Simulation summary

RuFe4 (Fmmm, No. 69), shear strain of +1.8% between the [001] and [100] directions
functional: DFT-PBEsol
average nearest-neighbor distance ⟨dNN⟩: 2.399 Å
minimum distance from Fe to its nearest neighbors: 2.374 Å
distance from iron to the furthest atom in its first coordination sphere: 2.950 Å

Cd5S2Se2Te (I-4m2, No. 119), at a pressure of 0.5 GPa
functional: Stillinger-Weber (force field)
atomic volume: 27.4 A^3/atom

MgZnSe2 (P4/mmm, No. 123), shear strain of +4.5% between the [110] and [001] directions
functional: DFT-PBEsol
remark: doubtful
average DOS within approximately ±0.2 eV of the Fermi level: 0.107 states/eV per atom

AlGa2SbAs2 (P3m1), +3% biaxial strain in the (10-10) plane
functional: DFT (r2SCAN)
remark: doubtful: it includes the strain energy of another functional's geometry
ΔE vs. the undeformed cell: 16.37 meV per atom

TiIrSi2 (P21/m), +2% biaxial strain in the (001) plane
functional: DFT (r2SCAN)
a-axis length: 4.779 Å
cell parameter along the b axis: 4.061 Å
unit-cell parameter c: 6.041 Å
density ρ: 8.533 g/cm³
average nearest-neighbor distance ⟨dNN⟩: 2.454 Å
minimum distance from Ir to its nearest neighbors: 2.443 Å

GeSnO4 (P312, No. 149)
functional: PBE0
theoretical smallest direct gap: 5.125 eV

SrZrPd2Sb2 (R3m, No. 160)
functional: DFT-PBEsol
atomic volume: 23.7 A^3/atom

GaSc2AlN4 (P2/m, No. 10)
functional: DFT-PBEsol
atomic volume: 10.1 A^3/atom

TiTa2W3 (P2/m, No. 10), +2.4% isotropic strain within the (100) plane
functional: DFT-PBEsol
atomic volume: 16.7 A^3/atom

Mg2Cd3S4Se (Imm2, No. 44)
functional: PET-OMat-S (machine-learned potential)
wavenumber of the lowest-lying optical phonon at the Brillouin zone centre (negative if imaginary): 42.09 cm⁻¹

TaW2MoS8 (P-6m2, No. 187), -1% isotropic strain within the (0001) plane
functional: GFN1-xTB (tight binding)
atomic volume: 16.8 A^3/atom

NaAg4Sb2 (R-3m, No. 166)
functional: DFT (r2SCAN)
density ρ: 7.237 g/cm³
average nearest-neighbor distance ⟨dNN⟩: 2.886 Å
a-axis length: 4.675 Å
unit-cell parameter c: 25.38 Å
average distance from the Ag site to its first coordination shell: 3.017 Å

NbMoN2 (P-6)
functional: PET-OMat-S (machine-learned potential)
ΔEf: -0.70 eV/atom

Pb4S3Se (Cmmm)
functional: PET-OMat-S (machine-learned potential)
remark: without LO-TO splitting
highest-frequency Γ mode without LO–TO splitting: 209 cm⁻¹

Al5P3As2 (R3m, No. 160), uniaxially strained by +1% along [0001]
functional: MACE-MPA-0 (machine-learned potential)
wavenumber of the lowest-lying optical phonon at the Brillouin zone centre (negative if imaginary): 63.32 cm⁻¹

RuNiGa2 (P4/mmm, No. 123)
functional: DFT (LDA)
a-axis length: 2.971 Å
unit-cell parameter c: 5.606 Å
density ρ: 10.04 g/cm³
average nearest-neighbor distance ⟨dNN⟩: 2.517 Å
minimum distance from Ni to its nearest neighbors: 2.509 Å
distance from nickel to the furthest atom in its first coordination sphere: 2.971 Å

Ge2VAsS5 (P3m1), on the lattice of Ge2VSbS5
functional: rVV10
average nearest-neighbor distance ⟨dNN⟩: 2.595 Å
average As-site bond length (6 nearest neighbors): 2.699 Å

MnCoSn4 (I422, No. 97)
functional: DFT (r2SCAN)
remark: not the ground state; doubtful
atomic volume: 19.6 A^3/atom

InGaAlAs3 (Cm, No. 8)
functional: DFT (r2SCAN)
polycrystalline longitudinal elastic wave velocity vl: 4.952 km s⁻¹
polycrystalline shear wave velocity: 2.830 km s⁻¹
elastic-constant Debye temperature TD: 322.2 K

W4PI (P4mm, No. 99)
functional: rev-vdW-DF2
theoretical band-gap energy: 0.00 eV

TiTe2 (titanium ditelluride), isolated sheet
functional: DFT-PBEsol
work function: 4.88 eV

Mn2Fe3Ni7 (Fmmm, No. 69), +0.5% isotropic strain within the (001) plane
functional: DFT (r2SCAN)
average DOS within approximately ±0.4 eV of the Fermi level: 0.645 states/eV per atom
spin polarization around the Fermi energy: -52.22 %
maximum local spin moment: 3.389 Bohr magnetons

BaPbZr2O6 (Cm, No. 8), -0.75% isotropic strain within the (100) plane
functional: DFT-PBEsol
a-axis length: 5.986 Å
cell parameter along the b axis: 5.837 Å
unit-cell parameter c: 8.266 Å
density ρ: 7.163 g/cm³
average nearest-neighbor distance ⟨dNN⟩: 2.155 Å
minimum distance from Zr to its nearest neighbors: 2.035 Å

Pt5AgCu3Al3 (P2/m, No. 10)
functional: EAM (force field)
remark: doubtful: it relaxed to a cell whose proportions differ from the given one's by over 8%
wavenumber of the lowest-lying optical phonon at the Brillouin zone centre (negative if imaginary): 58.25 cm⁻¹

In4AlGaSe3S3 (Cm, No. 8), -1% isotropic strain within the (001) plane
functional: DFT (LDA)
remark: doubtful
me*: 0.24 m_0

Ba2TiSnO6 (P4/mmm, No. 123)
functional: DFT-PBE
me*: 0.39 m_0

ScGaN2 (R-3m, No. 166), -0.5% isotropic strain within the (0001) plane
functional: DFT-PBEsol
static k value: 43.7

HfTa (Cmmm)
functional: DFT-PBE
total density of states (TDOS) at EF: 1.739 states/eV per atom
Fermi-surface average of vF: 3.976 10⁵ m/s

Ca4ZnO5 (I4/mmm), +0.8% uniaxial strain along [001]
functional: DFT-PBE
a-axis length: 3.377 Å
unit-cell parameter c: 23.68 Å
density ρ: 3.759 g/cm³
average nearest-neighbor distance ⟨dNN⟩: 2.281 Å
minimum distance from Zn to its nearest neighbors: 2.198 Å
distance from zinc to the furthest atom in its first coordination sphere: 2.388 Å

W3Ge2Si4 (Fmm2, No. 42), uniaxially strained by +2.4% along [010]
functional: SevenNet-l3i5 (machine-learned potential)
atomic volume: 14.4 A^3/atom

Ni3Cu3Sn2 (R3m, No. 160), at a pressure of 20 GPa
functional: DFT-PBEsol
volume strain εV: -9.293 %

Zn5SSe3Te (Imm2, No. 44), -1.5% isotropic strain within the (001) plane
functional: DFT-PBEsol
theoretical smallest direct gap: 0.990 eV